C2H6O6P2Pu (space group P21/c) by hybrid DFT (HSE06) -> computed minimum direct band gap 3.21 eV
Bi2TeS2 (space group R3m) by hybrid DFT (HSE06) -> computed minimum direct band gap 1.15 eV, computed fundamental gap including spin–orbit effects 0.31 eV, computed minimum vertical band gap in the presence of SOC 0.31 eV
Sr2CoRhO5 (space group Cmc21) by hybrid DFT (HSE06) -> computed minimum direct band gap 2.18 eV
Sc2V4O9 (space group P2/c) by hybrid DFT (HSE06) -> computed minimum direct band gap 2.37 eV